Calculated properties

- surface-hydroxylated (0001) α-Al2O3 (areal density of bridging OH = 15.3 nm⁻²), O atom (in C2H6AlO; bonded to C and Al; accepting an H bond from O) of the adsorbed product of the step O-AlMe2* + H2O2 → O-AlMe(OMe)* + H2O (earlier: AlMe3 monomer binds at O-H and loses Me as CH4), adsorbate coverage of 0.73 per nm²: PBEsol ΔSCF on r2SCAN+rVV10 geometries (remark: its lab check passed, but had no case like this; the product may have lower forms) BE(O 1s) relative to E_vac of the surface prior to adsorption (single-line experimental calibration) 535.57 eV, O 1s binding energy shift relative to the substrate peak 1.23 eV
- 4H-silicon carbide, H_i-O_i pair, total magnetization (μB): 1 for q = 0, 0 for q = -1, metastable minimum for q = 0: HSE06 (remark: one charge is never the lowest (negative U); such values missed their lab check) Franck–Condon relaxation energy in charge state 0 after a vertical transition from charge state -1 0.50 eV, S (q = 0, from the q = -1 geometry) 6.1, energy of the effective phonon mode at charge 0, 1D configuration coordinate for the 0/-1 transition 78 meV, Franck–Condon relaxation energy in charge state -1 after a vertical transition from charge state 0 0.70 eV, S (q = -1, from the q = 0 geometry) 7.3, energy of the effective phonon mode at charge -1, 1D configuration coordinate for the 0/-1 transition 93 meV
- Pca2_1 Hf0.5Zr0.5O2(001) ferroelectric capacitor with Si-terminated CoSi2(001) electrodes under short-circuit boundary conditions, 8-cation-layer single-domain film, chemically ordered alloy, fluorite-type CoSi2 electrodes strained to match it, atomically abrupt interfaces, cubic fluorite as the polarization reference: TASK on r2SCAN+rVV10 geometries (remark: not checked against measurements; the electrode is strained by up to 5.1%) out-of-plane electric field in the film (negative when opposite to the polarization) 0.0 MV/cm
- wurtzite GaN [P63mc], B on Ga's site next to Cd on Ga's site, charge 0, spin 1/2, about C1 symmetry, nucleus: N with 1 B at 1.61 Å, 2 Ga at 2.03 to 2.04 Å and 1 Cd at 2.35 Å, with the most spin: r2SCAN on HSE06 geometries ¹⁴N nuclear quadrupole coupling constant 2.93 MHz, ∫(ρ↑ − ρ↓) dV over the atom's Voronoi cell 0.541 electrons
- monoclinic β polymorph of Ga2O3 (C2/m) with Ga-site Bi doping (site fraction 8.33%, dopant density 3.2×10²¹/cm³), periodic neutral impurity centers, 6 O in the first coordination shell, pristine r2SCAN lattice vectors, non-SOC calculation: HSE06 on r2SCAN geometries (remark: not checked against measurements) valence-band shift ΔE_v relative to the undoped crystal, aligned at the host cores -0.036 eV, unfolded weight at the valence band edge E_v 79 %, Bi character of the VBM 0.4 %
- Si-terminated CoSi2(111)/Ru(0001) coincidence interface with Mn on the Co site, one impurity atom per 0.86 nm², near-coincidence match of 7:13 surface cells, in-plane rotation 5.2°, misfit accommodated by straining the ruthenium 2% and 2%: RPBE (remark: not checked against measurements; an idealized interface, with no sites tried inside the Ru) min E_seg vs. substitutional solute in bulk CoSi2 (E_seg < 0: segregation favored) -0.84 eV
- clean (100) surface of TiN, surface Ti atom (bonded to 5 N, and to C of the adsorbate; 0.1 Å below the adsorbate-free surface's top heavy atom; one of 2 alike) beside intact adsorbed BMe3, adsorbate coverage of 0.86 per nm²: PBEsol ΔSCF on r2SCAN+rVV10 geometries (remark: its lab check passed, but had no case like this; its calibration, in a metal, may not carry over) Ti 2p3/2 core-level binding energy (CLBE, Fermi-level reference, aligned to one measured peak) 454.80 eV
- rhombohedral LAO, N_O, total magnetization (μB): 0 for q = +3, 1 for q = +2, metastable minimum for q = +3: HSE06 (remark: a lower electronic state was found; one charge is never the lowest (negative U); the carrier changes its orbital on the way; one vibration describes it poorly; from an extrapolated curve; such barriers missed their lab check, and real ones can be far lower) classical electron-capture energy barrier from the crossing of the configuration-coordinate curves, initial charge +3 0.03 eV
- bixbyite indium(III) oxide, Ga_In-N_O pair, charge +2, spin 1/2, on the In site with 6 O at a mean 2.19 Å, about C1 symmetry, nucleus: Ga with 4 O at 1.91 to 2.05 Å and 1 N at 1.92 Å, part of the defect, 1.92 Å from the atom with the most spin: r2SCAN on HSE06 geometries (remark: the isotropic part lacks core polarization; in a test radical the isotropic part was over 25% off the all-electron value) A_iso(⁶⁹Ga) -107 MHz, ⁶⁹Ga anisotropic hyperfine parameter b (A∥ = a + 2b) 3.01 MHz
- rhodium thermal ALD on the Rh(100) surface by alternating Rh(acac)(CO)2 and H2O pulses, doses: 10 Pa for 2 s then 100 Pa for 10 s, with 5 s purges, acac: acetylacetonate: a mean-field microkinetic model on RPBE//rev-vdW-DF2 (worse than guessing on published processes) (remark: this model missed its lab check; the model has no sink for the precursor's carbon, so any that stays limits growth; saturation is unsure, as dense layers rebuild the surface) minimum temperature of the ALD window, scanned from 50 to 400 °C 275 °C
- clean (110) surface of InAs, etch step *InF + F2(g) → *InF-F + F (on 1 As), where F is shared with In (F2 splitting its F-F bond; once the site has reacted with 1 F2), surface unit cell of 1.57 nm²: HSE06-D3(BJ)//r2SCAN+rVV10 (remark: not checked against measurements; a barrierless path may exist; a higher saddle may lie on the way; a lower path may exist; the saddle covers only a later part of the step) activation barrier relative to the initial state 0.27 eV, E_TS relative to the separated reactants -5.37 eV
- a free-standing (011) film of 8 cation layers cut from polar orthorhombic (Pca21) Hf0.5Zr0.5O2, polar axis c, Hf and Zr in alternate planes, with 1 × (O replaced by N on the positive face and O replaced by F on the negative face) per 37 Å² cell: one-shot HSE06 on r2SCAN+rVV10 orbitals and geometries (remark: not checked against measurements; the bare film is only metastable) energy change from the bare film (per pair of charges put on the faces, taking up HF and NH3 and giving off H2O, negative if favorable) 0.025 eV, ΔIP vs. bare film (bulk VBM reference, mean of both surfaces) 0.22 eV
- H2O adsorbed on the Si/Ti termination of Ti5Si3(0001): RPBE//rev-vdW-DF2 (remark: the same calculation in rev-vdW-DF2 missed its lab check on binding energies; the program warned about an electronic state) harmonic Gibbs free energy of adsorption at 10 Pa and 200 °C 0.58 eV, harmonic Gibbs free energy of adsorption at 10 Pa and 300 °C 0.79 eV, harmonic Gibbs free energy of adsorption at 10 Pa and 400 °C 1.00 eV
- H-Ge(111) surface with each top Ge atom singly terminated, etch step (*Ge)SiH3 + H2O(g) → *GeH + SiH3(OH)(g) (H2O breaking the last Si-Ge back bond), 1.25 nm² supercell: transition-state theory on RPBE//r2SCAN+rVV10 (remark: r2SCAN+rVV10 missed its lab check on barriers) log base 10 of the number of barrier crossings per second per open site from the gas at 25 °C and 1 Torr -22.5, log base 10 of the number of barrier crossings per second per open site from the gas at 250 °C and 1 Torr -12.3, log base 10 of the number of barrier crossings per second per open site from the gas at 600 °C and 1 Torr -6.8
- the gas-phase ligand exchange SiH2ClCH3 + SiH4 → SiH3Cl + SiH3CH3: ωB97M-V//ωB97X-D3(BJ) Eckart tunnelling correction κ for the highest-energy TS at 100 °C 1.1, Eckart tunnelling correction κ for the highest-energy TS at 200 °C 1.1, Eckart tunnelling correction κ for the highest-energy TS at 300 °C 1, Eckart tunnelling correction κ for the highest-energy TS at 400 °C 1
- lone Ta adatom at a square-microfaceted A step on Pt(111): RPBE (remark: the adatom is metastable, as it's lower once it enters or rearranges the surface) E(step foot) − E(terrace) -1.544 eV
- pre-reactive complex for the protonolysis reaction NiCl2 + CH3CH2OH → Ni(CH3CH2O)Cl + HCl in the gas phase, spin multiplicity 3: PBE0-D3(BJ)//ωB97X-D3(BJ) (remark: not checked against measurements) H − H(separated reactants) at 298 K -96.9 kJ/mol
- vitreous GeSe2, one triplet O2 molecule, lowest-energy interstitial site of one cell, centre 3.32 Å from the nearest pristine host atom, shortest contact with the host O···Se 3.17 Å: PBE0-D3(BJ) on r2SCAN+rVV10 geometries (remark: not checked against measurements; a learned potential made the glass; the search can miss sites where the gas takes an electron or reacts) binding energy of the dissolved species in the host (free gas as zero, negative if bound) -0.11 eV
- XeF2 adsorbed on hydroxylated wurtzite ZnO(0001), with 5.6 bridging OH per nm², coverage 0.92 per nm², intact: ωB97M-V//r2SCAN+rVV10 (remark: not checked against measurements; the slab has an unscreened polarization field; at best metastable, as a reacted form is lower in r2SCAN+rVV10) ΔE_ads (negative means binding) -0.43 eV
- second transition state of F⁻ attack on the SiO2 model cluster Si(OSiH3)(OH)2-OSiH3 in aqueous solution (Si–O cleavage pathway), no further explicit waters, etchant at 1 mol/L, associative path; at this point: Si-O breaks: B3LYP-D4/C-PCM Si(central)–O(leaving) bond length 2.449 angstrom, magnitude of the imaginary frequency ν‡ 112 cm⁻¹
- α-cristobalite SiO2(101) with 4.9 Q³ silanols/nm², O atom (in C4H13N2O3Si; bonded to 2 O) of the adsorbed product of the step O-SiH(NMe2)2* + O3 → O-SiH(NMe2)(NMeCH2-OOOH)* (earlier: SiH(NMe2)3 binds at O-H and loses NMe2 as HNMe2), adsorbate coverage of 0.61 per nm²: HSE06 ΔSCF on r2SCAN+rVV10 geometries (remark: not checked against measurements; the product may have lower forms; less sure, as electrons probably drifted into a level that the hole pulls down) ΔE_B(O 1s) vs. gaseous O3 (O bonded to 2 O) -6.79 eV
- SiHI3 adsorbed at 15.3 Si nm⁻² precoverage on the Ni-terminated δ-Ni2Si(100) surface (axes b<a<c), 1.05 nm² surface supercell: RPBE//rev-vdW-DF2 (remark: the same calculation in rev-vdW-DF2 missed its lab check on clean surfaces) binding energy to the surface (negative if bound) 0.37 eV
- pristine Al(111), ordered monolayer of the alcohol C18H38O (R-OH → RO* + ½ H2, R = octadecyl), 4.15 molecules/nm², 2 per cell: r2SCAN+rVV10 on rev-vdW-DF2 geometries (remark: not checked against measurements) work function of the bare surface 4.15 eV
- dimolybdenum carbide [Pbcn], oxygen trapped by the molybdenum vacancy: r2SCAN (remark: not checked against measurements; the lowest interstitial has a host atom off its site, which may take a high barrier to reach; in the undisturbed crystal it would dissolve less, bind to vacancies more strongly and perhaps move faster; a lower form may have been missed) common logarithm of the vacancy content per matrix atom that puts half of the O in O–vacancy complexes at 100 °C -16.4, common logarithm of the vacancy content per matrix atom that puts half of the O in O–vacancy complexes at 400 °C -9.2, common logarithm of the vacancy content per matrix atom that puts half of the O in O–vacancy complexes at 800 °C -5.8
- regular Hf-O bond near the interface of HfO2 on Ge(001), 1.8 Å into the amorphous HfO2 from interface 1, the upper (001) face of Ge against HfO2, total charge 0, reaction: among the atoms of Hf-O + HF, a step that breaks O-Hf, O-Hf, O-Hf, O-Hf, Hf-O and O-H and forms O-Hf and O-H: r2SCAN + transition-state theory with a kT/h prefactor (remark: one path at one site in one model; a more direct path may be much lower; not checked against measurements) decadic logarithm of the forward rate constant in 1/s, corrected for zero-point energy, at 125 °C -9.9, decadic logarithm of the forward rate constant in 1/s, corrected for zero-point energy, at 400 °C -0.3, log10(k_reverse [s⁻¹]) at 125 °C, incl. ZPE -17.3, log10(k_reverse [s⁻¹]) at 400 °C, incl. ZPE -4.7
- Si–Ge bond oxidation reaction between Si(GeH3)3-GeH3 (cluster representation of SiGe) and the aqueous H2O2/NH3 system, 3 more explicit waters, c(etchant) = 1 mol/L, etchant preassembled, oxidation in multiple steps: ωB97M-V/C-PCM//B3LYP-D4 (remark: this method missed its lab check) ΔG_RC relative to isolated reactants (T = 25 °C) 47.7 kJ/mol, activation free energy from the separated reactants to the first transition state (Si–O bond formation) at 25 °C 69.5 kJ/mol, Gibbs free energy of the intermediate (adduct) relative to the separated reactants at 25 °C 58.7 kJ/mol, G(TS2) − G(separated reactants) at 25 °C (TS2: Ge–O formation, Si–Ge and O–O cleavage) 99.7 kJ/mol, relative free energy of the product complex (PC) at 25 °C, with the sum of the isolated reactants set to zero -363.6 kJ/mol
- solid Ga(iPr-guan)2H, hypothetical molecular crystal, P21/c, primitive cell containing 4 f.u., structure prototype: the Al analog: rev-vdW-DF2 crystal density 1.225 g/cc, lattice constant along the unique axis 9.023 angstrom
- 2H-aluminum nitride, Mg_Al-V_Al pair, charge -1, spin 3/2, about Cs symmetry, nucleus: Mg with 4 N at 2.00 to 2.03 Å, part of the defect, 2.02 Å from the atom with the most spin: PBEsol on HSE06 geometries ∫(ρ↑ − ρ↓) dV over the atom's Voronoi cell 0.005 electrons
- hydroxylated (-111) surface of monoclinic HfO2 with 2.3 terminal and 2.3 bridging OH groups per nm², surface Hf atom (bonded to 6 O, and to O of the adsorbate; 1.6 Å below the adsorbate-free surface's top heavy atom) beside intact adsorbed RuCpEt(CO)2, adsorbate coverage of 0.76 per nm²: PBEsol ΔSCF on r2SCAN+rVV10 geometries (remark: its lab check passed, but had no case like this; less sure for a transition metal in a compound) Hf 4f7/2 binding energy shift relative to the substrate peak 0.27 eV
- free-standing TiO2 in the rutile structure (P42/mnm, (110) slab, thickness = 6 cation layers), 2×1 cell with bare faces: 1 Y substituted for Ti, 1 H_i, 38 Å² cell, dopant layer = 2nd cation layer from the surface: one-shot HSE06 on r2SCAN+rVV10 orbitals and geometries (remark: the same calculation in r2SCAN+rVV10 missed its lab check) yttrium segregation energy with respect to the slab center (negative values favor segregation) -0.192 eV per Y
- the gas-phase dissociative ionization e⁻ + Ti(SiMe3)(OMe)3 → Ti(SiMe3)(OMe)2 + OCH3⁺ (rearranged) + 2 e⁻: r2SCAN-D4//ωB97X-D3(BJ) (remark: not checked against measurements) thermodynamic threshold (T = 0 K) 11.97 eV
- cubic indium(III) phosphide [F-43m], Tc_In, overall spin moment 2 μB when the defect charge is +2, 1 μB when it is +1: HSE06 (remark: such energies were too low in their lab check) vertical emission energy for radiative capture of an electron by the defect in charge state +2 1.21 eV, vertical absorption energy for exciting a valence band electron to the defect at charge +2 0.14 eV